Calculated properties

rev-vdW-DF2 gives an ordered monolayer of the thiol C4H10S (R-SH → RS* + H*, R = butyl, H* on a surface anion) on pristine (0001) surface of hexagonal La2O3 (3.74 × 10¹⁴ molecules/cm², 2 per cell) (remark: not checked against measurements; includes a rearrangement of the surface) a SAM formation energy per molecule vs the unfunctionalized surface and gas-phase precursor (negative if exothermic) of -1.63 eV and a ΔE_rxn per unit area (vs uncoated surface + gas, negative if exothermic) of -6.1 eV/nm². HSE06 ΔSCF on r2SCAN+rVV10 geometries gives a surface Al atom (bonded to 5 O; 1.6 Å below the adsorbate-free surface's top heavy atom) beside reacted BCl3 (split into BCl2 (on O) and Cl (on Al)) on α-Al2O3 with a hydroxylated (0001) facet carrying terminal OH at 5.1 nm⁻² and bridged OH at 5.1 nm⁻² (coverage 0.73 × 10¹⁴ cm⁻²) (remark: its lab check passed, but had no case like this; other products may be lower) a ΔE_B(Al 2p3/2) relative to the substrate line of 0.58 eV.